| Formula | Method | Remark | Thermodynamic energy threshold E_thr at 0 K [eV] |
|---|---|---|---|
| electron-induced dipolar dissociation of gaseous MnI(CO) into I⁻ and Mn(CO)⁺ | PBE0-D3(BJ)//ωB97X-D3(BJ) | not checked against measurements | 6.90 |
| OH⁻ + MoOCl fragmentation channel in DEA to gaseous MoOCl(OH) | PBE0-D3(BJ)//ωB97X-D3(BJ) | not checked against measurements | 2.88 |